WC gives InLaS2 (R-3m) a bulk modulus B of 47 GPa.